crystal, space group, case, method, ionization energy [eV]
C15H15Cl5Cu5N3S3(010) slab, "Cm, #8", "H termination above H, CN, C2H2 and Cl, from the bulk band edges", HSE, 3.74
Mn(SeO3)2(010) slab, "P21/c, #14", "O termination above O, Se, O and Mn, from the bulk band edges", r²SCAN+U, 9.36
Ba3Sb2O6(001) slab, "P-1, #2", "Ba termination above Sb, from the bulk band edges", r²SCAN, 3.91
MnSiO3, P21/c, "(010) surface, ending in MnO2 over Mn, from the bulk band edges", r²SCAN+U, 5.93
mangangordonite (MnAl2(PO4)2(OH)2·8H2O), -, "(10-3)-oriented surface, 2 O termination above O2H6, from the bulk band edges", HSE, 6.93
double perovskite Sr2AlSbO6(100) slab, -, "Sr2O2 termination above AlSbO4, from the bulk band edges", r²SCAN, 4.12
MgPdO3(10-11) slab, "R3c, #161", "O termination above Pd, O and Mg, from the bulk band edges", r²SCAN, 6.81
orthorhombic MgGeN2(100) slab, -, "N termination above MgGeN, from the bulk band edges", HSE, 6.29